{"compound": "Ta on the Cu site at the (101)[010] symmetric tilt grain boundary in θ-CuAl2", "system": "one solute atom per 0.92 nm²", "method": "r²SCAN", "remark": "not checked against measurements; a lower structure of the clean boundary exists; the solute relaxes over 1 Å off that site", "minimum segregation energy over all sites, relative to a substitutional site in bulk CuAl2 (negative if bound) [eV]": -0.72}